First-principles data

O5SiSrTi [P212121] | HSE06 | computed band gap: 4.74 eV
Ag4CrSn3Te8 [R-3m] | r2SCAN | bulk modulus: 56 GPa
Zr2CuZn2Al [C2/m] | PBEsol | net moment: 0.24 μB/atom
AsBeCs4Ga3O16Ti3 [P21], V_O[0] defect | HSE06 | change of the net moment by a vacancy: 0.00 μB
Bi2Cs3O12Ta3 [P21/m] | r²SCAN+rVV10 | net moment: 0.00 μB/atom
(CH4)3(S6) [P1], NM calculation | r²SCAN+rVV10 | energy of formation: -0.17 eV/atom
CoMn [P4/nmm] | r2SCAN | density: 7.69 g/cm³ | energy above competing phases: 63 meV/atom | cohesive energy: 4.10 eV/atom | states at Fermi level: 0.48 per eV per atom
IrMnSi [Pnma] | r2SCAN | computed band gap: 0.00 eV
Hg4Ir4O13 [F-43m] | r2SCAN | density: 11.23 g/cm³ | energy above competing phases: 45 meV/atom | cohesive energy: 3.88 eV/atom | states at Fermi level: 0.37 per eV per atom
(100)-oriented Ag9Li3Te2 surface [P21/m] | r2SCAN | work function: 4.01 eV
O12Ti5Zr [Cm] | HSE06 | computed band gap: 3.75 eV
(11-2)-oriented H3LiO4Si surface [Pc] | r²SCAN+D4 | surface energy: 0.46 J/m2
(001)-oriented BaSnSr surface [Pnma] | r2SCAN (remark: on (001), N next to Ba and Sr, H to Ba and Sn) | barrier to splitting gaseous NH3 in r2SCAN: 0.08 eV | barrier to splitting adsorbed NH3 in r2SCAN: 0.78 eV | transition-state energy for splitting NH3 in r2SCAN: 0.08 eV
C9F2KNb2Sc4Zr4 [R3m] | r²SCAN+rVV10 | share of the equilibrium shape on its main form of face: 68 % | formation energy of a 5 nm particle: -1.132 eV per atom | sphericity of the equilibrium shape: 0.58
BiGeTe3 [R-3] | r²SCAN+rVV10 | volume: 33.9 Å³/atom
BFe4Sc [P6/mmm] | r2SCAN | bulk modulus: 162 GPa
MnTi3GeO10 [C2/m] | r²SCAN+U | net moment: 0.00 μB/atom
O13Sr3Ta4 [P21] | r²SCAN+rVV10 | volume: 13.5 Å³/atom
As6PdRu [Pn-3] | r²SCAN+rVV10 | energy of formation: -0.33 eV/atom
(310)-oriented AlCrO5Sr2 surface [Ima2] | r2SCAN (remark: may be polar) | surface energy: 1.51 J/m2
(01-18)-oriented Ac3CsS2Sb2 surface [R-3m] | r²SCAN+rVV10 | surface energy: 0.52 J/m2
B4LuNi [Pbam] | r2SCAN | density: 8.34 g/cm³ | energy above competing phases: -8 meV/atom | cohesive energy: 6.22 eV/atom | states at Fermi level: 0.29 per eV per atom
CuAuAl2O4 [R-3m] | HSE06 | computed least direct gap: 2.75 eV | computed band gap with spin-orbit coupling: 2.14 eV | density: 7.45 g/cm³ | energy above competing phases: 88 meV/atom
Ta4SbSe [Cmmm] | r2SCAN | volume: 22.5 Å³/atom
(0001)-oriented BaO3Pb2 surface [P-3], against: GaAs | HSE06, as a correction to r²SCAN+rVV10 | ionisation energy by HSE06: 4.84 eV | electron affinity by HSE06: 1.88 eV
Cd3Mg2N4Na2Zr8 [P-3m1] | r2SCAN | density: 5.50 g/cm³ | energy above competing phases: 49 meV/atom | cohesive energy: 4.73 eV/atom | states at Fermi level: 0.39 per eV per atom
(010)-oriented BeCu2SiTe4 surface [Pmn21] | r²SCAN+rVV10 | surface energy: 0.38 J/m2
Mn2Ru3Sn [P-3m1] | r2SCAN | largest atomic moment: 3.56 μB | magnetisation: 0.00 T | size of the spin polarisation at Fermi level: 0.00 % | lead of parallel spins over the best other order: -13 meV per magnetic atom
Ti2Os4AlSb [P4/mmm], (201) surface | r2SCAN | surface energy: 2.85 J/m2
ordered Na1.5Li0.5Mo3Se4 [P-1] | r²SCANh | volume: 20.1 Å³/atom
ordered Mg0.875Cd0.125CuP [Pm] | r2SCAN | density: 4.83 g/cm³ | energy above competing phases: 19 meV/atom | cohesive energy: 3.41 eV/atom
AlAs2Cs2Li [Pmmn] | r²SCAN+rVV10 | volume: 31.3 Å³/atom